Computed values

## SrMoNiP2 in I-4m2, neutral C interstitial, 25-atom cell, from the pure elements
r²SCAN results
formation enthalpy: 1.06 eV